According to rev-vdW-DF2, LiH3S2 [C2/m, no. 12] has a volume per atom of 16.5 Å³/atom.
According to HSE, the L12 Pt3In (111) surface (6.9 Å thick film) has an average DOS within approximately ±0.2 eV of the Fermi level of 0.463 states/eV per atom.
At the r²SCAN level, a neutral bromine vacancy defect (next to 1 Mn and 2 V) in V2MnBr6 [C2/m, no. 12] (cell size N_atoms = 27) (remark: not the ground state) shows a net spin magnetisation per cell of 34 μ_B and a largest on-site spin moment of 4.635 μ_B.
At the r²SCAN level, a neutral F vacancy (site 3 of 3) in Mn3ZnF8 [C222] (36-atom cell) (remark: not the ground state) shows a computed width of the largest electronic gap close to E_F of 1.115 eV and a computed electronic gap between occupied and empty levels of 1.115 eV.
At the r²SCAN level, neutral interstitial indium in Ni3In7 [Im-3m, no. 229] (supercell size: 40 atoms, chemical potential limit: Ni-rich) shows a formation enthalpy of 2.15 eV.
At the GGA-PBEsol level, Fr2NaFeCl6 [Fm-3m, no. 225] (remark: doubtful) shows a harmonic average of the effective mass of holes over crystal directions of 1.933 mₑ.
According to GGA-PBEsol, a (11-20) film of Pt7Ni2 (about 7 Å thick ({211} on the underlying cubic axes)) has a cell parameter a of 6.625 Å, a length of lattice vector b of 8.170 Å, an average nearest-neighbor distance ⟨d_NN⟩ of 2.582 Å and a vertical distance between the top and bottom atoms of 5.979 Å.
At the PET-MAD-S 1.6 (machine-learned potential) level, the IrAlF6 (10-10) surface [R-3, no. 148] (4.3 Å thick film) shows a specific surface energy of 0.84 J/m2.